{"compound": "cleavage of the Si–H bond in the SiGe cluster model Si(GeH3)(SiH3)2–H by HF in aqueous solution", "system": "with 3 extra explicit water molecules and 1 M etchant, via an associative route", "method": "r²SCAN-D4/SMD//B3LYP-D4", "remark": "this method missed its lab check", "Gibbs energy of the reactant complex relative to the separated reactants (25 °C) [kJ/mol]": 31.3, "Gibbs energy of the intermediate relative to the separated reactants (adduct, 25 °C) [kJ/mol]": 78.3, "Gibbs energy of the second transition state relative to the separated reactants (Si-H breaks and H transfer, 25 °C) [kJ/mol]": 78.4, "Gibbs energy of the product complex relative to the separated reactants (25 °C) [kJ/mol]": -13.8}